At the r2SCAN level, triclinic Cu3LaO6 (P-1, No. 2) shows a density of 5.73 g/cm³, an energy above competing phases of 62 meV/atom and a cohesive energy of 4.66 eV/atom.
At the r2SCAN level, rhombohedral Mo4HfC5 (R-3m, No. 166) shows a volume of 11 Å³/atom.
At the r2SCAN level, orthorhombic MgSmBa2N3 (P212121, No. 19) (remark: 4f levels left out) shows a calculated least direct gap of 2.02 eV.
At the r2SCAN level, orthorhombic GeRu2O6 (Cmmm, No. 65) shows a calculated band gap of 0.0 eV.
According to a photovoltaic cell's simulation (drift-diffusion, with HSE06's gap and AMSET on r²SCAN's bands), orthorhombic Zn2SeS (Pna21, No. 33) (light: 405, lifetime: 1, gap: HSE06, bands: semilocal) has a cell efficiency under the laser at 405 nm of 64.9 %, an open-circuit voltage under the laser at 405 nm of 2.34 V, a short-circuit current per watt under the laser at 405 nm of 311 mA/W and a fill factor under the laser at 405 nm of 89 %.
At the r2SCAN level, cubic CrTi6Te (Pm-3, No. 200) shows a largest atomic moment of 3.06 μB, a magnetisation of 0.00 T, a size of the spin polarisation at Fermi level of 0.00 % and a lead of parallel spins over the best other order of -56 meV per magnetic atom.
According to r2SCAN, hexagonal CrNbGe (P-62m, No. 189) has a largest atomic moment of 2.68 μB, a magnetisation of 0.59 T, a size of the spin polarisation at Fermi level of 69 % and a lead of parallel spins over the best other order of 32 meV per magnetic atom.
At the r²SCAN+DMFT at 600 K with a fixed double counting level, orthorhombic Ga2Ru3MnZr6O2 (Imm2, No. 44) shows a magnetic ions' share of the states at the poorer edge of the gap by DMFT, taken as 0 if there is no gap or a wide band sets it of 0.00 %.
According to r2SCAN, triclinic Sc3CuO6 (P-1, No. 2) has a magnetic moment of 0.0 μB/atom.
At the r2SCAN level, Zr4C3 (C2/m) shows a volume of 15 Å³/atom.
According to r²SCAN+rVV10, the (11-20) surface of Mn3SbAs (P3m1) has a surface energy of 0.8 J/m2.
At the r²SCAN+rVV10 level, monoclinic SrC3 (C2/m, No. 12) shows a density of 3.29 g/cm³, an energy above competing phases of 6 meV/atom, a cohesive energy of 6.40 eV/atom and a states at Fermi level of 0.15 per eV per atom.